At the PW6B95-D3(BJ)//ωB97X-D3(BJ) level, the gas-phase reaction Ta(NH2)3Br2 + NH3 → Ta(NH2)4Br + HBr (remark: the same calculation in ωB97M-V missed its lab check on transition metals' reaction enthalpies) shows a ΔH_rxn at 298 K of 69.3 kJ/mol.
At the ωB97M-V//ωB97X-D3(BJ) level, the vapor-phase conversion of SiHCl3 and GeH3 into SiHCl2 and GeH3Cl by an abstraction mechanism shows a ΔH_rxn at 298 K of 60.5 kJ/mol, a reaction Gibbs free energy (T = 100 °C, p = 1 bar) of 54.3 kJ/mol, a reaction Gibbs free energy (T = 200 °C, p = 1 bar) of 52.7 kJ/mol, a reaction Gibbs free energy (T = 300 °C, p = 1 bar) of 51.2 kJ/mol and a reaction Gibbs free energy (T = 400 °C, p = 1 bar) of 49.6 kJ/mol.
According to ωB97M-V//ωB97X-D3(BJ), the gas-phase addition W((CH3)3CN)2(N(CH3)2)2 + H2 → WH((CH3)3CNH)((CH3)3CN)(N(CH3)2)2 (remark: not checked against measurements) has a ΔH_rxn at 298 K of 18.0 kJ/mol, a reaction Gibbs free energy (T = 100 °C, p = 1 bar) of 65.1 kJ/mol, a reaction Gibbs free energy (T = 200 °C, p = 1 bar) of 77.9 kJ/mol, a reaction Gibbs free energy (T = 300 °C, p = 1 bar) of 90.8 kJ/mol and a reaction Gibbs free energy (T = 400 °C, p = 1 bar) of 103.8 kJ/mol.
At the CCSD(T)//ωB97X-D3(BJ) level, the gas-phase reaction BBr3 + (CH3)3CNH2 → BBr2NHC(CH3)3 + HBr shows a ΔH_rxn at 298 K of -70.5 kJ/mol.
At the CCSD(T)//ωB97X-D3(BJ) level, the gas-phase oxidative addition Rh(MeCp) + CH4 → RhH(MeCp)(CH3) (remark: the same calculation in ωB97M-V missed its lab check on transition metals' reaction enthalpies) shows a ΔH_rxn at 298 K of -85.7 kJ/mol.
At the ωB97M-V//ωB97X-D3(BJ) level, the gas-phase OA reaction Ir(hfac)(CO)2 + H2O ⟶ IrH(hfac)(OH)(CO)2 (hfac: hexafluoroacetylacetonate) (remark: this method missed its lab check on transition metals' reaction enthalpies) shows a ΔH_rxn at 298 K of 33.1 kJ/mol, a reaction Gibbs free energy (T = 100 °C, p = 1 bar) of 88.1 kJ/mol, a reaction Gibbs free energy (T = 200 °C, p = 1 bar) of 102.9 kJ/mol, a reaction Gibbs free energy (T = 300 °C, p = 1 bar) of 117.6 kJ/mol and a reaction Gibbs free energy (T = 400 °C, p = 1 bar) of 132.0 kJ/mol.
At the PBE0-D3(BJ)//ωB97X-D3(BJ) (ωB97X-V for some structures) level, the gas-phase reaction MoOF4 + Si(OCH3)(OSiH3)3 → Mo(OSi(OSiH3)3)(CH3O)F4 (second reactant: a molecular model of a methoxy group; surface modeled: silica) (remark: not checked against measurements) shows a ΔH_rxn at 298 K of -29.0 kJ/mol.
At the r²SCAN-D4//ωB97X-D3(BJ) level, the vapor-phase ligand metathesis of IrCl3 with Al(C2H5)3 giving Ir(C2H5)Cl2 and Al(C2H5)2Cl (remark: not checked against measurements; a species has a lower, rearranged form; strong spin-orbit coupling is left out) shows a ΔH_rxn at 298 K of -188.6 kJ/mol.
At the ωB97M-V//ωB97X-D3(BJ) level, the gas-phase ligand exchange MoCp2Cl2 + SiH3N(CH3)2 → Mo(N(CH3)2)Cp2Cl + SiH3Cl (remark: not checked against measurements) shows a ΔH_rxn at 298 K of 55.8 kJ/mol, a reaction Gibbs free energy (T = 100 °C, p = 1 bar) of 68.5 kJ/mol, a reaction Gibbs free energy (T = 200 °C, p = 1 bar) of 71.7 kJ/mol, a reaction Gibbs free energy (T = 300 °C, p = 1 bar) of 74.9 kJ/mol and a reaction Gibbs free energy (T = 400 °C, p = 1 bar) of 78.0 kJ/mol.
At the ωB97M-V//ωB97X-D3(BJ) level, the gas-phase protolysis TaH3Cp2 + CH3OH → TaH2(CH3O)Cp2 + H2 (remark: this method missed its lab check on transition metals' reaction enthalpies) shows a ΔH_rxn at 298 K of -18.3 kJ/mol, a reaction Gibbs free energy (T = 100 °C, p = 1 bar) of -4.0 kJ/mol, a reaction Gibbs free energy (T = 200 °C, p = 1 bar) of -0.3 kJ/mol, a reaction Gibbs free energy (T = 300 °C, p = 1 bar) of 3.2 kJ/mol and a reaction Gibbs free energy (T = 400 °C, p = 1 bar) of 6.5 kJ/mol.
At the PBE0-D3(BJ)//ωB97X-D3(BJ) level, the gas-phase reaction SiH2I2 + H2O2 → SiH2IOOH + HI shows a ΔH_rxn at 298 K of -1.4 kJ/mol.
At the PW6B95-D3(BJ)//ωB97X-D3(BJ) level, the gas-phase protolysis Ti(CH3)2Cp2 + HCOOH → Ti(HCOO)(CH3)2Cp + CpH (remark: the same calculation in ωB97M-V missed its lab check on transition metals' reaction enthalpies) shows a ΔH_rxn at 298 K of 10.0 kJ/mol.
According to PW6B95-D3(BJ)//ωB97X-D3(BJ), the gas-phase abstraction pathway from Al(C2H5)3 + F to Al(C2H4)(C2H5)2 + HF has a ΔH_rxn at 298 K of -210.3 kJ/mol.
According to PBE0-D3(BJ)//ωB97X-D3(BJ), the gas-phase ligand exchange NbH3Cp2 + AlCl3 → NbH2Cp2Cl + AlHCl2 (remark: not checked against measurements) has a ΔH_rxn at 298 K of 66.3 kJ/mol.
According to CCSD(T)//ωB97X-D3(BJ), the vapor-phase ligand metathesis of TaH(CH3)2Cl2 with BH3 giving TaH2(CH3)Cl2 and BH2CH3 (remark: not checked against measurements) has a ΔH_rxn at 298 K of -1.7 kJ/mol.
According to r²SCAN-D4//ωB97X-D3(BJ), the gas-phase reaction AlHF2 + H2 → AlH2F + HF has a ΔH_rxn at 298 K of 182.4 kJ/mol.